Simulation summary

| Formula | Space group | Case | Theory | Remark | Result |
|---|---|---|---|---|---|
| HfO2(-111) (monoclinic, fluorinated, F coverage 18.3 nm⁻²) | - | C atom (bonded to 2 C and F; one of 2 alike) of intact adsorbed hexafluorobutadiene, coverage 0.76 × 10¹⁴ cm⁻² | HSE06 ΔSCF on r²SCAN+rVV10 geometries | not checked against measurements; the surface is metastable, as it has a lower form | shift in C 1s binding energy relative to the C with 2 C and F neighbours in gaseous C4F6 -0.56 eV |
| hydroxylated (001) surface of anatase TiO2 with 4.7 terminal OH groups per nm² | - | C atom (in C9H21O6Ti; bonded to 3 H and C; one of 6 alike) of the adsorbed product of the step O-Ti(OiPr)3* + O3 → O-Ti(OiPr)2(OCMe2-OOOH)* (earlier: Ti(OiPr)4 binds at O-H and loses OiPr as iPrOH), coverage 0.78 × 10¹⁴ cm⁻² | HSE06 ΔSCF on r²SCAN+rVV10 geometries | not checked against measurements; the real surface's full reconstruction is left out; the product may have lower forms | core-level C 1s binding-energy shift (relative to C bonded to 3 H and C in gaseous Ti(OiPr)4) -0.22 eV |
| bare (001) surface of monoclinic ZrO2 | - | C atom (in C2H5S; bonded to 3 H and C) of reacted EtSH (split into C2H5S (on Zr) and H (on O)), coverage 0.93 × 10¹⁴ cm⁻² | r²SCAN ΔSCF on r²SCAN+rVV10 geometries | not checked against measurements; the surface is metastable, as it has a lower form; other products may be lower | C 1s XPS chemical shift from C bound to 3 H and one C in gas-phase CH3CH2SH -0.96 eV; initial-state part of the C 1s shift (relative to C bonded to 3 H and C in gaseous EtSH) 0.19 eV; final-state (screening) part of the C 1s shift (relative to C bonded to 3 H and C in gaseous EtSH) -1.15 eV |
| C | Fd-3m | vacancy of C next to interstitial H, charge -3, atom: C with 3 C at 1.48 Å, 1.7 Å from the defect | HSE06 ΔSCF on r²SCAN geometries | such values missed their lab check; one k-point can split like atoms by about 0.3 eV | C 1s binding energy shift with respect to the pristine bulk -6.25 eV |
| Ru(0001)-(2×2) with 0.25 ML of O in hcp sites | - | C atom (bonded to 3 H and Si; C-Si 1.86 Å; one of 4 alike) of intact adsorbed SiMe3(NHSiMe3), coverage 0.99 × 10¹⁴ cm⁻² | PBEsol ΔSCF on r²SCAN+rVV10 geometries | not checked against measurements; the hole is probably overscreened in this small cell | core-level C 1s binding-energy shift (relative to C bonded to 3 H and Si in gaseous SiMe3(NHSiMe3), after adding the adsorbate-free surface's work function) -0.25 eV |
| bare β-Si3N4(0001) | - | C atom (in CH3; bonded to 3 H, and to Si of the surface) of reacted SiHMe3 (split into C2H7Si (on N and Si) and CH3 (on Si)), coverage 0.67 per nm² | r²SCAN ΔSCF on r²SCAN+rVV10 geometries | not checked against measurements; the surface is metastable, as it has a lower form; other products may be lower | core-level C 1s binding-energy shift (relative to C bonded to 3 H and Si in gaseous SiHMe3) -0.68 eV; initial-state part of the C 1s shift (relative to C bonded to 3 H and Si in gaseous SiHMe3) 0.68 eV; final-state (screening) part of the C 1s shift (relative to C bonded to 3 H and Si in gaseous SiHMe3) -1.36 eV |
| bare Si(100), with buckled dimers (p(2×2)) | - | C atom (in CH3; bonded to 3 H, and to Si of the surface) of reacted Pt(MeCp)Me3 (split into C8H13Pt (on Si) and CH3 (on Si)), coverage 0.85 per nm² | PBEsol ΔSCF on r²SCAN+rVV10 geometries | not checked against measurements; other products may be lower | core-level C 1s binding-energy shift (relative to C bonded to 3 H and Pt in gaseous Pt(MeCp)Me3) -0.32 eV |
| dried amorphous SiO2, with strained, exposed Si and 1.4 free OH per nm² | - | C atom (in C3H7O; bonded to 3 H and C; one of 2 alike) of reacted iPrOH (split into C3H7O (on Si) and H (on O)), coverage 0.69 per nm² | HSE06 ΔSCF on r²SCAN+rVV10 geometries | not checked against measurements; one small patch, and a learned potential made the glass; the surface is metastable, as it has a lower form; other products may be lower | carbon 1s binding-energy shift relative to gas-phase (CH3)2CHOH C bonded to 3 H and C, averaged over 2 such atoms -0.25 eV |
| amorphous Al2O3 bearing 7.2 OH groups per square nanometer | - | C atom (in a molecule with no bond to the surface; bonded to H, 2 C and Ru; C-C 1.44 to 1.52 Å, C-Ru 2.15 Å; one of 4 alike) of intact adsorbed (benzene)(1,3-cyclohexadiene)ruthenium, coverage 0.90 × 10¹⁴ cm⁻² | PBEsol ΔSCF on r²SCAN+rVV10 geometries | not checked against measurements; one small patch, and a learned potential made the glass; the surface is metastable, as it has a lower form | core-level C 1s binding-energy shift (relative to C bonded to H, 2 C and Ru in gaseous Ru(C6H6)(chd), a mean over 4 such atoms) -0.86 eV |
| hydroxylated wurtzite ZnO(0001) (5.6 bridging OH/nm²) | - | C atom (in CH3Ga; bonded to 3 H and Ga) of the adsorbed product of the step O-H* + O-GaMe2* → (O)2GaMe* + CH4 (earlier: GaMe3 binds at O-H and loses Me as CH4), coverage 0.92 × 10¹⁴ cm⁻² | r²SCAN ΔSCF on r²SCAN+rVV10 geometries | not checked against measurements; the slab has an unscreened polarization field; the product may have lower forms | C 1s core-level shift relative to C bonded to 3 H and Ga in gas-phase GaMe3 -2.26 eV; initial-state part of the C 1s binding-energy shift relative to C bonded to 3 H and Ga in gas-phase GaMe3 -1.16 eV; ΔBE_final(C 1s) vs. gas-phase GaMe3, C with 3 H and Ga neighbours -1.10 eV |
| CoSi2(111) (bare, Si-Co-Si termination) | - | C atom (bonded to 3 H and N; one of 4 alike) of intact adsorbed Zr(NEtMe)4, coverage 0.91 × 10¹⁴ cm⁻² | r²SCAN ΔSCF on r²SCAN+rVV10 geometries | not checked against measurements | core-level C 1s binding-energy shift (relative to C bonded to 3 H and N in gaseous Zr(NEtMe)4, a mean over 4 such atoms, after adding the adsorbate-free surface's work function) -0.10 eV; initial-state part of the C 1s shift (relative to C bonded to 3 H and N in gaseous Zr(NEtMe)4, a mean over 4 such atoms, after adding the adsorbate-free surface's work function) 1.89 eV; final-state (screening) part of the C 1s shift (relative to C bonded to 3 H and N in gaseous Zr(NEtMe)4, a mean over 4 such atoms, after adding the adsorbate-free surface's work function) -1.99 eV |
| clean (111) surface of rhodium | - | C atom (in CH3; bonded to 3 H, and to 2 Rh of the surface; one of 2 alike) of reacted SiMe3(NHSiMe3) (split into C4H13NSi2 (on Rh) and 2 × CH3 (on Rh)), coverage 1.01 × 10¹⁴ cm⁻² | r²SCAN ΔSCF on r²SCAN+rVV10 geometries | not checked against measurements; other products may be lower | core-level C 1s binding-energy shift (relative to C bonded to 3 H and Si in gaseous SiMe3(NHSiMe3), after adding the adsorbate-free surface's work function) -0.48 eV |
| 4H-carborundum | - | defect pair of P on the C site and vanadium on the Si site, 4H polytype, charge +2, on the C site with 4 Si at 1.89 Å and the Si site with 4 C at 1.88 to 1.89 Å, atom: C with 3 Si at 1.89 to 1.92 Å and 1 V at 1.90 Å, 1.9 Å from the defect | HSE06 ΔSCF on r²SCAN geometries | such values missed their lab check | C 1s core-level shift relative to the same site in the perfect crystal 0.85 eV; C 1s XPS chemical shift vs. the mean of all carbon sites in the defect-free crystal 0.82 eV |
| clean (0001) surface of cobalt | - | C atom (bonded to 3 H and S) of intact adsorbed MeSO3H, coverage 1.19 × 10¹⁴ cm⁻² | PBEsol ΔSCF on r²SCAN+rVV10 geometries | not checked against measurements; at best metastable, as a reacted form is lower | core-level C 1s binding-energy shift (relative to C bonded to 3 H and S in gaseous MeSO3H, after adding the adsorbate-free surface's work function) -1.52 eV |
| hydroxylated rutile SnO2(110) with terminal OH groups at 4.7 per nm² and bridging OH groups at 4.7 per nm² | - | C atom (in C2H6GaO; bonded to 3 H and C) of the adsorbed product of the step O-GaEt2* + H2O → O-GaEt(OH)* + C2H6 (earlier: GaEt3 binds at O-H and loses Et as C2H6), coverage 0.78 × 10¹⁴ cm⁻² | HSE06 ΔSCF on r²SCAN+rVV10 geometries | not checked against measurements; the product may have lower forms | ΔEB(C 1s) relative to C bound to 3 H and C in the free Ga(C2H5)3 molecule -0.51 eV |
| clean TiN(100) | - | C atom (in C9H21O3Ti; bonded to 3 H and C; one of 6 alike) of the adsorbed product of the step Ti(OiPr)4 → Ti(OiPr)3* + OiPr*, coverage 0.86 × 10¹⁴ cm⁻² | r²SCAN ΔSCF on r²SCAN+rVV10 geometries | not checked against measurements; not fully relaxed in its magnetic state; the product may have lower forms; the hole is probably overscreened in this small cell | core-level C 1s binding-energy shift (relative to C bonded to 3 H and C in gaseous Ti(OiPr)4, after adding the adsorbate-free surface's work function) -1.22 eV; final-state (screening) part of the C 1s shift (relative to C bonded to 3 H and C in gaseous Ti(OiPr)4, after adding the adsorbate-free surface's work function) -1.77 eV |